First-principles data

## L10 PtCd, (101) facet, sites: 2
the study of adsorption in the RPA (on RPBE's orbitals and structures) results
ΔE_RPA(top − best non-top site) for CO: -0.27 eV

## B2 NiGa (Pm-3m), (110) surface, sites: 2
the study of adsorption in the RPA (on RPBE's orbitals and structures) results
ΔE_RPA(top − best non-top site) for CO: -0.27 eV

## L12 Pt3Sn (Pm-3m), (111) surface, sites: 2
the study of adsorption in the RPA (on RPBE's orbitals and structures) results
ΔE_RPA(top − best non-top site) for CO: -0.05 eV

## Pt3Ag (R-3m), (0001) facet
the study of adsorption in the RPA (on RPBE's orbitals and structures) results
ΔE_RPA(top − best non-top site) for CO: 0.45 eV

## Ni3InSnS2 (R-3m), (0001) facet, sites: 2
the study of adsorption in the RPA (on RPBE's orbitals and structures) results
ΔE_RPA(top − best non-top site) for CO: 0.25 eV

## Zr3Pt2C2 (R-3m), (0001) facet, sites: 2
the study of adsorption in the RPA (on RPBE's orbitals and structures) results
ΔE_RPA(top − best non-top site) for CO: 0.42 eV

## HfTi2Ir5 (Amm2), (111) facet, sites: 2
the study of adsorption in the RPA (on RPBE's orbitals and structures) results
ΔE_RPA(top − best non-top site) for CO: 0.74 eV

## Ti2CdN (P-3m1), (0001) surface, sites: 2
the study of adsorption in the RPA (on RPBE's orbitals and structures) results
ΔE_RPA(top − best non-top site) for CO: 0.15 eV